DFT results

According to PBEsol, KLuS2 (space group R-3m) has a hole mass (harmonic mean over directions) of 0.473 m_e, a shear modulus (Hill average) of 32.36 GPa, a Young's modulus (Hill average) of 79.60 GPa, an elastic constant C11 of 101.1 GPa and an elastic constant C12 of 25.36 GPa.